Calculated properties

Compound; Space group; Theory; Remark; ΔH_f [eV/atom]; measured
Sr3HfGeO7; I4mm; MACE-MPA-0+D3(BJ) (machine-learned potential); -; -3.05; -
SrNiRuGe2; I-4m2; DFT-PBEsol; -; -0.52; -
NbMoCo6; P4/mmm; DFT-r2SCAN; -; 0.08; -
InSb2Se; P-1; DFT-r2SCAN; -; -0.28; -
disilver oxide; P42/mnm; DFT (LDA); -; -0.14; Ag2O (Pn-3m): formation enthalpy = -30.6 kJ/mol (298 K)
CaCu4P2; Cmmm; DFT (LDA); doubtful: it includes the strain energy of another functional's geometry; -0.45; -
SiSTe; P2/m; DFT-r2SCAN; doubtful: it includes the strain energy of another functional's geometry; -0.20; -
Y5AuIn4; P4/mmm; OFR2; doubtful: it includes the strain energy of another functional's geometry; -0.63; -
Pb3Zn3SeTe5; P2/m; DFT-PBEsol; -; -0.23; -
LiTiRhPb; F-43m; DFT-PBEsol; -; -0.43; -
RbCaCl3; P4/mbm; DFT-HSE06; -; -2.39; -
In5N2P2Sb; I-4m2; PET-OMat-S (machine-learned potential); -; 0.07; -
MgZn2F6; P-31m; RPA@r²SCAN; doubtful: it includes the strain energy of another functional's geometry; -2.95; -
MgHfN2; P3m1; PET-OMAD-S+D3(BJ) (machine-learned potential); -; -1.57; -
β-mercury(II) sulfide; F-43m; MS1; -; -0.13; formation enthalpy = -12.9 kcal/mol, or -0.2797 eV/atom (metacinnabar)
MgTiPd4; Cmmm; r²SCAN+SOC; -; -0.55; -